First-principles data

At the hybrid DFT (HSE06) level, a neutral B vacancy in ScIr2NiB (space group P4/mmm) (30-atom cell) shows a density of states within about 0.4 eV of the Fermi level of 0.435 states/eV per atom. At the DFT (r2SCAN) level, substitutional aluminum on the gallium site (Al_Ga) (next to 8 Ga, 2 La and 2 Sc) in tetragonal LaScGa₆ (space group P4/mmm) (1 out of 24) shows a density of states within about 0.4 eV of the Fermi level of 0.424 states/eV per atom. At the r²SCAN+D3(BJ) level, hexagonal TiTe₂ (space group P6₃mc) shows a density of states within about 0.4 eV of the Fermi level of 0.434 states/eV per atom. At the DFT (r2SCAN) level, orthorhombic Li₂Tl (space group Cmcm) shows a density of states within about 0.4 eV of the Fermi level of 0.279 states/eV per atom. At the DFT (r2SCAN) level, a neutral vacant aluminum site (Vac_Al) (2-fold site) in tetragonal CoAl₃ (space group P4₂/mnm) (32-atom supercell) shows a density of states within about 0.4 eV of the Fermi level of 0.320 states/eV per atom. At the DFT (PBEsol) level, Mo substituting for In (11-fold site) in Pd2In3 (space group P-3m1) (1 in 18) shows a density of states within about 0.4 eV of the Fermi level of 0.391 states/eV per atom, a spin polarisation near the Fermi level of 2.81 %, a net spin moment of the cell of 1.026 μB and a largest spin moment on one atom of 0.861 μB. At the SCAN+rVV10 level, trigonal YCr₂O₆ (space group P-31m) shows a density of states within about 0.4 eV of the Fermi level of 0.417 states/eV per atom, a spin polarisation near the Fermi level of 100 % and a largest spin moment on one atom of 1.792 μB. At the DFT (PBEsol) level, a neutral Si-on-Ni antisite (site 3 of 4) in TaNi9Si2 (space group P4/mmm) (48-atom cell) shows a density of states within about 0.4 eV of the Fermi level of 0.554 states/eV per atom.